DFT results

AuCoCuSn (space group Pmmm)
functional: r2SCAN
density of states within about 0.4 eV of the Fermi energy: 0.569 states/eV per atom

CoIr2NiSc4 (space group R-3m), 2:2 superlattice
functional: HSE06
density of states within about 0.4 eV of the Fermi energy: 0.378 states/eV per atom

B4VW (space group Pmmm), 1:1 superlattice
functional: LDA
density of states within about 0.4 eV of the Fermi energy: 0.473 states/eV per atom

Fe2MgNb (space group Fm-3m)
functional: HSE03
density of states within about 0.4 eV of the Fermi energy: 0.590 states/eV per atom
spin polarization P close to the Fermi level: -30.89 %
maximum site-projected spin moment: 3.386 Bohr magnetons

AlBi4InSr2 (space group Pmma), 2:2 superlattice
functional: HSE06
remark: doubtful: the k-mesh, or the interpolation on it, may be too coarse
density of states within about 0.4 eV of the Fermi energy: 0.387 states/eV per atom

Al3Hf4In3Os2 (space group P-3m1), 2:2 superlattice
functional: r2SCAN
density of states within about 0.4 eV of the Fermi energy: 0.591 states/eV per atom

PSe2TeY4 (space group P2/m)
functional: BEEF-vdW
density of states within about 0.4 eV of the Fermi energy: 0.402 states/eV per atom

Ta2Nb2FePt (space group Cmmm), 2 + 2 superlattice
functional: HISS+SOC
density of states within about 0.4 eV of the Fermi energy: 0.612 states/eV per atom

PdPtZr6 (space group Pm-3)
functional: r2SCAN
density of states within about 0.4 eV of the Fermi energy: 1.057 states/eV per atom

Al3CoNi2PtRu (space group R3m), 1:1 superlattice
functional: PBEsol
density of states within about 0.4 eV of the Fermi energy: 0.787 states/eV per atom
spin polarization P close to the Fermi level: -32.58 %
maximum site-projected spin moment: 1.509 Bohr magnetons

Al2Mg4NiPd (space group P-3m1), 2:2 superlattice
functional: LDA
remark: doubtful: the k-mesh, or the interpolation on it, may be too coarse
density of states within about 0.4 eV of the Fermi energy: 0.333 states/eV per atom

Cu2PdTa (space group Pmmn)
functional: vdW-DF2
density of states within about 0.4 eV of the Fermi energy: 0.495 states/eV per atom

Ag2BiPSr2 (space group P3m1)
functional: LDA
density of states within about 0.4 eV of the Fermi energy: 0.170 states/eV per atom

Cu2MgSnTe4 (space group P-42m)
functional: LAK
density of states within about 0.4 eV of the Fermi energy: 0.184 states/eV per atom

CuPSr (space group P-6m2)
functional: WC
density of states within about 0.4 eV of the Fermi energy: 0.257 states/eV per atom

AgIn4Ni (space group P4/mbm), 2:2 superlattice
functional: WC
density of states within about 0.4 eV of the Fermi energy: 0.436 states/eV per atom

TaNbS (space group P21/m), 2 + 2 superlattice
functional: r2SCAN+D3(BJ)
density of states within about 0.4 eV of the Fermi energy: 0.511 states/eV per atom

Cu6InTi (space group Pmm2), 1:1 superlattice
functional: AM05
density of states within about 0.4 eV of the Fermi energy: 0.523 states/eV per atom

Ba2Sr2Pt2AuZn (space group P3m1), 4 + 4 superlattice
functional: HSE06
remark: doubtful: differences from other cells or methods may come from unequal k-meshes, smearings or other settings
density of states within about 0.4 eV of the Fermi energy: 0.571 states/eV per atom

CaSSeY (space group P4mm), 4:4 superlattice
functional: rMS-RPBEl
density of states within about 0.4 eV of the Fermi energy: 0.294 states/eV per atom

CCdTi2 (space group R-3m)
functional: TASK
density of states within about 0.4 eV of the Fermi energy: 0.441 states/eV per atom

AlCu (space group Pm-3m)
functional: LDA
density of states within about 0.4 eV of the Fermi energy: 0.324 states/eV per atom

Al2Co2Cu (space group I4mm)
functional: PBEsol
density of states within about 0.4 eV of the Fermi energy: 0.615 states/eV per atom

Pt2CuAl3 (space group Cmmm)
functional: LDA (VWN)
density of states within about 0.4 eV of the Fermi energy: 0.237 states/eV per atom

CuNiO2 (space group Pmmm), 3:3 superlattice
functional: HSE06
density of states within about 0.4 eV of the Fermi energy: 0.193 states/eV per atom

Cr2IrNb4Rh (space group P4/mmm), 1:1 superlattice
functional: r2SCAN-L
density of states within about 0.4 eV of the Fermi energy: 0.771 states/eV per atom

AgCo6IrNb2Ta2 (space group R3m), 1:1 superlattice
functional: r2SCAN+rVV10
density of states within about 0.4 eV of the Fermi energy: 1.266 states/eV per atom

Sn3Te (space group P4/mmm)
functional: HSE06
remark: doubtful
density of states within about 0.4 eV of the Fermi energy: 0.361 states/eV per atom

cubic Laves phase Co2Nb
functional: MN15-L
density of states within about 0.4 eV of the Fermi energy: 1.443 states/eV per atom

SnV (space group P6/mmm)
functional: r2SCAN
density of states within about 0.4 eV of the Fermi energy: 0.699 states/eV per atom

YPtGe2 (space group Cmcm)
functional: OFR2
density of states within about 0.4 eV of the Fermi energy: 0.326 states/eV per atom

GeNiPtSr (space group P2/c), 2:2 superlattice
functional: AM05
density of states within about 0.4 eV of the Fermi energy: 0.522 states/eV per atom